Simulation summary

Ir3Au (R-3m)
functional: SCAN
remark: doubtful: it includes the strain energy of another functional's geometry
total energy with respect to the I4/mmm structure: -193.9 meV atom⁻¹

zinc-blende stannous telluride
functional: SCAN
remark: doubtful: it includes the strain energy of another functional's geometry
total energy with respect to the I4/mmm structure: 245.2 meV atom⁻¹